Crystal	Space group	Case	lab value	Functional	Result
Zn2GeO4	R-3	temperature: 300	-	r²SCAN	highest principal lattice thermal conductivity (LTC) at 300 K from an r2SCAN phonon BTE calculation 6.96 W/(m·K); isotope-pure κ_ph at T = 300 K, averaged over directions (BTE, r2SCAN) 4.74 W/(m·K); 4-phonon to total scattering rate ratio for heat-carrying modes (phonon BTE, r2SCAN, 300 K) 12.9 %; κ-weighted median phonon MFP (r2SCAN, BTE, 300 K) 46.0 nm; a-axis lattice thermal conductivity at 300 K (r2SCAN, phonon BTE) 3.56 W/(m·K); b-axis lattice thermal conductivity at 300 K from the Boltzmann transport equation with r2SCAN 3.56 W/(m·K)
Mg₃MoO₆	R3	-	-	r²SCAN	highest principal lattice thermal conductivity (LTC) at 300 K from an r2SCAN phonon BTE calculation 6.74 W/(m·K)
NdYbHf2Si8C3N11	P1	temperature: 300	-	r²SCAN	highest principal lattice thermal conductivity (LTC) at 300 K from an r2SCAN phonon BTE calculation 2.36 W/(m·K); isotope-pure κ_ph at T = 300 K, averaged over directions (BTE, r2SCAN) 2.24 W/(m·K); 4-phonon to total scattering rate ratio for heat-carrying modes (phonon BTE, r2SCAN, 300 K) 9.9 %; κ-weighted median phonon MFP (r2SCAN, BTE, 300 K) 2.7 nm; a-axis lattice thermal conductivity at 300 K (r2SCAN, phonon BTE) 2.36 W/(m·K); b-axis lattice thermal conductivity at 300 K from the Boltzmann transport equation with r2SCAN 2.34 W/(m·K)
Ga₂SiO₅	P1̄	temperature: 300	-	r²SCAN	highest principal lattice thermal conductivity (LTC) at 300 K from an r2SCAN phonon BTE calculation 9.30 W/(m·K); isotope-pure κ_ph at T = 300 K, averaged over directions (BTE, r2SCAN) 8.06 W/(m·K); 4-phonon to total scattering rate ratio for heat-carrying modes (phonon BTE, r2SCAN, 300 K) 4.4 %; κ-weighted median phonon MFP (r2SCAN, BTE, 300 K) 88.9 nm; a-axis lattice thermal conductivity at 300 K (r2SCAN, phonon BTE) 7.41 W/(m·K); b-axis lattice thermal conductivity at 300 K from the Boltzmann transport equation with r2SCAN 8.45 W/(m·K)
molybdenite (MoS₂)	P6₃/mmc	temperature: 300	thermal conductivity 50 W/(m K) (in the basal plane, bulk)	r²SCAN+D4	highest principal lattice thermal conductivity (LTC) at 300 K from an r2SCAN phonon BTE calculation 100.22 W/(m·K); isotope-pure κ_ph at T = 300 K, averaged over directions (BTE, r2SCAN) 79.49 W/(m·K); 4-phonon to total scattering rate ratio for heat-carrying modes (phonon BTE, r2SCAN, 300 K) 2.0 %; κ-weighted median phonon MFP (r2SCAN, BTE, 300 K) 163.6 nm; a-axis lattice thermal conductivity at 300 K (r2SCAN, phonon BTE) 100.22 W/(m·K); b-axis lattice thermal conductivity at 300 K from the Boltzmann transport equation with r2SCAN 100.22 W/(m·K)
rhombohedral LaAlO₃	R3̄c	temperature: 300	thermal conductivity 0.32 W/(cm K) (single crystal, substrate at superconducting YBCO bolometer operating temperature)	r²SCAN	highest principal lattice thermal conductivity (LTC) at 300 K from an r2SCAN phonon BTE calculation 11.48 W/(m·K); isotope-pure κ_ph at T = 300 K, averaged over directions (BTE, r2SCAN) 10.17 W/(m·K); 4-phonon to total scattering rate ratio for heat-carrying modes (phonon BTE, r2SCAN, 300 K) 9.7 %; κ-weighted median phonon MFP (r2SCAN, BTE, 300 K) 4.2 nm; a-axis lattice thermal conductivity at 300 K (r2SCAN, phonon BTE) 9.49 W/(m·K); b-axis lattice thermal conductivity at 300 K from the Boltzmann transport equation with r2SCAN 9.49 W/(m·K)
Cu₂Ga₂Se₃S	C2	-	-	r²SCAN	highest principal lattice thermal conductivity (LTC) at 300 K from an r2SCAN phonon BTE calculation 7.46 W/(m·K)
PbCeTeO₆	P2₁2₁2₁	temperature: 300	-	r²SCAN	highest principal lattice thermal conductivity (LTC) at 300 K from an r2SCAN phonon BTE calculation 2.14 W/(m·K); isotope-pure κ_ph at T = 300 K, averaged over directions (BTE, r2SCAN) 1.96 W/(m·K); 4-phonon to total scattering rate ratio for heat-carrying modes (phonon BTE, r2SCAN, 300 K) 4.3 %; κ-weighted median phonon MFP (r2SCAN, BTE, 300 K) 35.0 nm; a-axis lattice thermal conductivity at 300 K (r2SCAN, phonon BTE) 2.14 W/(m·K); b-axis lattice thermal conductivity at 300 K from the Boltzmann transport equation with r2SCAN 2.04 W/(m·K)
Sc3Al5O12	Ia-3d	temperature: 300	-	r²SCAN	highest principal lattice thermal conductivity (LTC) at 300 K from an r2SCAN phonon BTE calculation 5.22 W/(m·K); 4-phonon to total scattering rate ratio for heat-carrying modes (phonon BTE, r2SCAN, 300 K) 5.3 %; κ-weighted median phonon MFP (r2SCAN, BTE, 300 K) 37.8 nm; a-axis lattice thermal conductivity at 300 K (r2SCAN, phonon BTE) 5.22 W/(m·K); b-axis lattice thermal conductivity at 300 K from the Boltzmann transport equation with r2SCAN 5.22 W/(m·K); κ_L along c at 300 K (r2SCAN-BTE) 5.22 W/(m·K)
Ba2Ge	Pnma	-	-	r²SCAN	highest principal lattice thermal conductivity (LTC) at 300 K from an r2SCAN phonon BTE calculation 0.84 W/(m·K)
Ba₃CaCe₃ThAs₈	R3̄m	temperature: 300	-	r²SCAN+rVV10	highest principal lattice thermal conductivity (LTC) at 300 K from an r2SCAN phonon BTE calculation 5.31 W/(m·K); isotope-pure κ_ph at T = 300 K, averaged over directions (BTE, r2SCAN) 4.51 W/(m·K); 4-phonon to total scattering rate ratio for heat-carrying modes (phonon BTE, r2SCAN, 300 K) 7.8 %; κ-weighted median phonon MFP (r2SCAN, BTE, 300 K) 35.4 nm; a-axis lattice thermal conductivity at 300 K (r2SCAN, phonon BTE) 4.08 W/(m·K); b-axis lattice thermal conductivity at 300 K from the Boltzmann transport equation with r2SCAN 4.08 W/(m·K)
Cs₂NaInSb₂	Ibam	temperature: 300	-	r²SCAN+rVV10	highest principal lattice thermal conductivity (LTC) at 300 K from an r2SCAN phonon BTE calculation 1.71 W/(m·K); isotope-pure κ_ph at T = 300 K, averaged over directions (BTE, r2SCAN) 1.20 W/(m·K); 4-phonon to total scattering rate ratio for heat-carrying modes (phonon BTE, r2SCAN, 300 K) 11.0 %; κ-weighted median phonon MFP (r2SCAN, BTE, 300 K) 25.1 nm; a-axis lattice thermal conductivity at 300 K (r2SCAN, phonon BTE) 1.26 W/(m·K); b-axis lattice thermal conductivity at 300 K from the Boltzmann transport equation with r2SCAN 0.61 W/(m·K)
Tl₂Pb₂O₃	C2/c	temperature: 300	-	r²SCAN	highest principal lattice thermal conductivity (LTC) at 300 K from an r2SCAN phonon BTE calculation 1.32 W/(m·K); isotope-pure κ_ph at T = 300 K, averaged over directions (BTE, r2SCAN) 0.85 W/(m·K); 4-phonon to total scattering rate ratio for heat-carrying modes (phonon BTE, r2SCAN, 300 K) 13.8 %; κ-weighted median phonon MFP (r2SCAN, BTE, 300 K) 8.2 nm; a-axis lattice thermal conductivity at 300 K (r2SCAN, phonon BTE) 0.82 W/(m·K); b-axis lattice thermal conductivity at 300 K from the Boltzmann transport equation with r2SCAN 0.56 W/(m·K)
AgZn₂GaSe₄	I4̄2m	-	-	r²SCAN	highest principal lattice thermal conductivity (LTC) at 300 K from an r2SCAN phonon BTE calculation 3.20 W/(m·K)
CsRb₅BaSi₈O₂₀	Pm	-	-	r²SCAN	highest principal lattice thermal conductivity (LTC) at 300 K from an r2SCAN phonon BTE calculation 1.16 W/(m·K)
YSF	P-6m2	temperature: 300, grain: 20	-	r²SCAN	highest principal lattice thermal conductivity (LTC) at 300 K from an r2SCAN phonon BTE calculation 7.64 W/(m·K); isotope-pure κ_ph at T = 300 K, averaged over directions (BTE, r2SCAN) 7.40 W/(m·K); 4-phonon to total scattering rate ratio for heat-carrying modes (phonon BTE, r2SCAN, 300 K) 5.0 %; κ-weighted median phonon MFP (r2SCAN, BTE, 300 K) 16.6 nm; a-axis lattice thermal conductivity at 300 K (r2SCAN, phonon BTE) 7.26 W/(m·K); b-axis lattice thermal conductivity at 300 K from the Boltzmann transport equation with r2SCAN 7.26 W/(m·K)